Relaxed structures from a DFT study of one impact of a neutral 35 eV Ar atom on bare amorphous Al2O3; incident along the normal, on a line that passes 0.79 Å from O 0.6 Å below the top and 0.88 Å from Al 1.2 Å below the top

They can include metastable forms, forms that only their symmetry keeps from distorting, and reference structures, such as a clean host or a free molecule. Many lattices were held, and may come from another functional. Learned potentials proposed many of the starting structures, and made any amorphous part.

A slab after an impact (72 Al, 12 H and 114 O atoms), relaxed in r2SCAN with the first 60 atoms held:
198
Lattice="10.2898 10.699 0 -10.437 10.699 0 0 0 24.1" pbc="T T F"
H 0.559 4.656 2
H 0.485 15.355 2
H -0.83 11.412 2.199
H 9.533 11.412 2.199
H -4.731 10.403 2.731
H 5.632 10.403 2.731
O 0.467 5.129 2.829
O -0.616 10.666 2.761
O 9.748 10.666 2.761
O 0.393 15.828 2.829
H -1.147 6.821 3.071
H -1.221 17.52 3.071
O -5.282 10.394 3.52
O 5.081 10.394 3.52
H -4.587 14.024 3.611
H 5.776 14.024 3.611
O -1.696 6.339 3.703
H -9.363 10.731 3.696
H 1 10.731 3.696
O -1.77 17.038 3.703
O -0.469 2.857 3.856
O -3.055 9.059 3.923
O 7.309 9.059 3.923
O -0.542 13.556 3.856
O -3.043 11.811 4.008
O 7.321 11.811 4.008
O -5.227 13.43 4.013
O 5.137 13.43 4.013
O 2.407 3.369 4.13
Al -0.915 4.684 4.081
Al 1.776 5.05 4.104
O 2.843 6.349 4.106
Al -1.723 10.293 4.097
Al 8.641 10.293 4.097
O 2.334 14.068 4.13
Al -0.988 15.383 4.081
Al 1.702 15.749 4.104
O 2.77 17.048 4.106
O -8.729 11.228 4.281
O 1.634 11.228 4.281
Al 1.059 2.227 4.485
Al 0.985 12.926 4.485
O -2.481 4.029 4.639
Al -4.743 11.76 4.626
Al 5.621 11.76 4.626
O -2.555 14.728 4.639
O -0.754 8.793 4.656
O -0.828 19.492 4.656
Al -1.891 2.212 4.85
Al -4.665 9.097 4.78
Al 5.698 9.097 4.78
Al -1.964 12.911 4.85
Al -2.292 7.673 4.858
Al -2.366 18.371 4.858
O -6.587 9.044 5.201
O 3.776 9.044 5.201
O 0.419 4.942 5.326
Al -6.573 13.875 5.336
Al 3.79 13.875 5.336
O 0.345 15.641 5.326
Al 2.953 18.172 5.333
Al -7.408 10.644 5.41
O -1.053 11.376 5.433
Al 3.132 7.352 5.508
Al 2.932 10.633 5.485
O -6.409 12.067 5.453
O 3.962 12.055 5.496
O -4.088 7.541 5.608
O 6.343 7.571 5.595
O 9.156 11.405 5.639
O 5.962 10.397 5.992
O -4.435 10.456 5.99
Al -3.549 3.976 6.098
O 5.017 14.99 6.116
O 0.83 2.332 6.246
Al -0.064 8.218 6.166
O 0.734 12.994 6.23
Al -3.495 14.871 6.179
O 1.462 18.466 6.18
O 7.133 12.946 6.265
O -5.251 14.792 6.265
Al -0.196 19.059 6.274
O -1.393 7.063 6.372
O -1.488 17.872 6.389
O 1.58 7.557 6.516
O -2.73 13.276 6.545
O 2.775 4.072 6.647
O 2.676 14.694 6.631
O 4.129 6.599 6.724
Al 1.013 4.06 6.757
O -6.558 6.81 6.759
Al 0.155 11.249 6.754
Al 0.895 14.682 6.782
O -8.303 10.747 6.908
O 1.964 10.642 6.967
Al 0.374 0.716 7.075
Al 8.043 11.724 7.092
Al 5.91 6.825 7.25
Al -4.851 7.177 7.233
O -3.068 16.213 7.231
O -2.765 4.778 7.332
O -0.327 9.515 7.308
O -0.408 20.433 7.367
Al 3.972 15.542 7.629
Al 4.043 4.877 7.735
Al -1.58 5.917 7.717
Al 5.813 9.988 7.704
Al -4.501 10.301 7.749
Al -1.36 16.82 7.819
Al 1.979 17.84 7.816
O 0.041 5.006 7.923
O -0.911 1.655 8.036
O -0.265 15.298 8.03
O -4.253 8.583 8.142
Al -2.257 12.598 8.053
O -0.596 12.041 8.204
Al 1.936 7.233 8.294
O 6.278 8.346 8.265
O 7.285 10.749 8.253
O 0.185 18.102 8.264
O -5.152 5.999 8.522
Al -7.672 10.279 8.512
O -3.182 11.195 8.498
O -5.984 10.782 8.637
O 2.414 16.278 8.583
O 5.271 5.881 8.681
O -7.645 8.511 8.735
Al 2.602 10.413 8.702
O 4.465 10.607 8.654
O 4.588 14.15 8.719
O 2.564 5.647 8.854
O -5.92 14.135 8.916
O -2.329 6.766 9.044
O 2.759 8.605 9.033
Al -0.247 9.139 9.036
Al -0.044 19.758 9.073
O 0.356 7.477 9.199
O -9.304 10.613 9.208
O 2.328 12.238 9.203
O -2.734 13.633 9.418
Al 0.599 12.097 9.538
Al -1.223 2.625 9.602
O 0.653 2.943 9.613
O 0.882 10.358 9.611
O -1.581 16.801 9.642
Al 0.283 4.645 9.663
Al -3.283 8.232 9.687
O 7.375 12.808 9.748
O 8.774 9.24 9.827
O -1.785 9.258 9.829
Al 7.115 8.583 9.883
Al 3.479 13.345 9.87
Al 5.958 13.81 9.892
Al -4.403 14.04 9.903
Al -0.452 15.303 9.926
O -1.427 4.36 10.042
Al 7.998 11.013 9.962
Al -2.694 10.703 10.225
O -0.016 13.558 10.247
Al 0.951 1.312 10.281
Al -5.168 6.074 10.302
Al 2.355 16.069 10.349
Al 5.327 6.187 10.383
Al -6.74 13.439 10.409
O -4.146 9.846 10.535
Al -5.636 10.791 10.488
Al 4.926 10.819 10.451
Al -2.522 5.801 10.615
Al -7.63 8.306 10.552
O 6.549 10.142 10.619
O -7.81 12.143 10.623
O -0.807 1.141 10.654
O -4.066 4.671 10.662
Al 2.714 5.55 10.692
O -5.154 12.553 10.715
O 4.875 12.561 10.656
O 0.842 19.03 10.682
O 6.654 7.226 10.822
O 0.713 16.319 10.804
O 3.46 17.392 10.815
O -3.951 7.138 10.865
Al 2.9 8.491 10.9
Al -1.666 13.372 10.939
O 2.93 14.587 10.871
O -4.15 15.476 10.929
O 1.004 5.502 10.984
O 3.817 6.905 10.997
O -6.848 9.708 11.048
Al -0.276 17.752 11.106
Al 0.178 7.085 11.155
O 3.669 9.979 11.203
Al -2.606 16.523 11.246
O 3.485 4.18 11.28
O -1.87 11.743 11.272
O -1.622 15.007 11.413
O -1.382 6.637 11.622
O 1.415 8.128 11.663
O -1.545 17.573 12.19
